PBEsol gives a (100)-oriented surface of Ti2Pt2Pd (P4/mbm) (film thickness 10.9 Å) a DOS near EF (about ±0.2 eV) of 1.058 states/eV per atom.
r2SCAN0 predicts that Mg2Ge2PSb2As (C2) has a calculated bandgap energy of 1.92 eV.
r2SCAN+SOC predicts that a neutral In-on-Pd antisite in HfPd4In3 (I4/mmm) (32-atom cell) has a DOS near EF (about ±0.4 eV) of 0.327 states/eV per atom.
r2SCAN gives CdLaPd2 (R-3m) a calculated bandgap energy of 0.00 eV.
r2SCAN predicts that a neutral Ru-on-Ti antisite in TiRuGe (Pnma) (24-atom cell, from the pure elements) has a formation enthalpy of 1.49 eV.
PBEsol predicts that vanadium-site bismuth in V3S4 (P63/m) (1/12 substitution) has a ΔE_sub of 4.93 eV.
HSE06 gives Be2SSe (P-4m2) a calculated largest energy gap near the Fermi level of 3.378 eV and a calculated occupied-unoccupied gap of 3.378 eV.
SCAN+rVV10 gives a neutral Al-on-P antisite (site 2 of 2) in GaAl5N4P2 (Cm) (24-atom cell, from the pure elements) (remark: doubtful: it includes the strain energy of another functional's geometry) a formation enthalpy of 4.29 eV.
PBEsol predicts that cobalt-site platinum in CaRuCoSi2 (I-4m2) (1/5 substitution) has a ΔE_sub of -1.22 eV.
v2-sregTM gives a neutral Sc vacancy in ScHfZr2 (P4/mmm) (32-atom cell) a DOS near EF (about ±0.4 eV) of 1.426 states/eV per atom.
HSE06 predicts that Ag2AlBS4 (C2) has a direction-averaged hole mass mh (harmonic mean) of 0.862 m0.
r2SCAN+rVV10 gives barium-site strontium in BaMgLaRuO6 (I-4) (1/4 substitution) (remark: not the ground state) a net spin magnetisation per cell of 12 μB and a maximum spin magnetic moment on a single atom of 1.732 μB.
optPBE-vdW predicts that gold-site cadmium in CaAuGa6 (P4/mmm) (1/4 substitution) (remark: doubtful: it includes the strain energy of another functional's geometry) has a ΔE_sub of 1.05 eV.
r2SCAN+SOC gives a neutral Rh vacancy (9-fold site) in Y3Rh4In7 (P-1) (28-atom cell) a DOS near EF (about ±0.4 eV) of 0.505 states/eV per atom.
PBEsol predicts that niobium-site gadolinium in Mg3Nb6O11 (P-3m1) (1/12 substitution) (remark: doubtful) has a net spin magnetisation per cell of 5.25 μB and a maximum spin magnetic moment on a single atom of 6.604 μB.
LAK gives a (11-20)-oriented surface of InAl4P4As (R3m) (film thickness 4.0 Å) an IP of 6.20 eV.